Calculated properties

At the DFT-PBEsol level, Al2Ga2NAs3 (space group C2) (remark: doubtful: it includes the strain energy of another functional's geometry) shows an energy of mixing from Ga4NAs3 and Al4NAs3 in the I-42m structure of -2.573 meV/atom.